Calculated properties

The (10-10) surface of HfTiSi [P-62m] (18.0 Å film) was studied in WC, where its WF equals 3.86 eV.